gaseous LaCl2(NEt2)⁻ (doublet, anion of: dichloro(diethylamido)lanthanum) was studied in ωB97X-D3(BJ), where its La-Cl distance (center to ligand) equals 2.691 Å, its La-N distance equals 2.299 Å, its Cl-La-Cl angle equals 116 degrees, its smallest Cl-La-N angle equals 107 degrees and its largest Cl-La-N angle equals 113 degrees.